We ran HSE06@PBE on K4OBr2 (space group I4/mmm) (+2% uniaxial strain along [110]) and found that its calculated E$_{gap}$ is 2.5 eV.
We ran PET-MAD-S 1.6 (machine-learned potential) on RbGeCl$_3$ (space group Cmcm) and found that its elastic Debye temperature θ$_D$ is 214.2 K.
We ran GW (G0W0 from r²SCAN) on WMo$_3$Se$_8$ (space group P-6m2) (under biaxial strain of -2% in the (0001) plane) and found that its calculated smallest valence-to-conduction band gap at the same k-point is 2.180 eV.
When HfZr2Ni4Ge2Si2 (space group Immm) is calculated with PBEsol+DMFT, the calculated E$_{gap}$ is 0.0 eV.
We ran PET-OMat-S (machine-learned potential) on TaFe$_6$Al (space group P4/mmm) (remark: without LO-TO splitting) and found that its maximum zone-center phonon frequency (no LO-TO splitting) is 350 1/cm.
We ran HSE06+D3(BJ) on PbP2O6F2 (space group P-3) and found that its calculated smallest valence-to-conduction band gap at the same k-point is 4.640 eV.
We ran TPSS on BaSn (space group Cmcm) (remark: doubtful) and found that its density of states N(E) averaged over approximately E$_F$ ± 0.2 eV is 0.460 states/eV per atom.
When Ti$_3$MoAl$_2$ (space group P4/mmm) (at a pressure of 4 GPa) is calculated with DFT (r2SCAN), the relative volume change is -2.796 %.
When Ni$_8$AgAl$_3$ (space group P-6m2) is calculated with DFT (PBEsol), the formation enthalpy is -0.3 eV/atom.
We ran PET-OMAD-S (machine-learned potential) on YAuZn (space group Pnma) and found that its volume is 20 A^3/atom.
We ran DFT (r2SCAN) on Au1 In3 N4 Sr4 (space group #107) and found that its volume is 20 A^3/atom.
When Ga$_2$Al$_3$NP$_4$ (space group R3m) (using the Ga$_2$Al$_3$NAs$_4$ cell parameters) is calculated with hybrid DFT (HSE06), the calculated smallest valence-to-conduction band gap at the same k-point is 0.804 eV.
We ran hybrid DFT (HSE06) on In$_2$Al$_3$AsP$_4$ (space group R3m) (under biaxial strain of -0.8% in the (0001) plane) and found that its volume is 23 A^3/atom.
When ScRhPb (space group Pnma) is calculated with MACE-MPA-0 (machine-learned potential), the volume is 21 A^3/atom.
When Ti$_3$S$_3$SeTe$_2$ (space group Cm) is calculated with rev-vdW-DF2, the volume is 23 A^3/atom.
When BeAg2SnSe4 (space group I-42m) (biaxially strained by +2% in the (001) plane, cell otherwise fixed) is calculated with PET-MAD-S 1.6 (machine-learned potential), the elastic strain energy is 6.453 meV per atom and the mean in-plane stress σ$_∥$ (positive = tensile) is 2.013 GPa.